Computed values

* Al₂N₄SnZn (space group Cm, no. 8): r2SCAN+D3(BJ) energy relative to the Pm ordering with 46% unlike pairs -25.11 meV per atom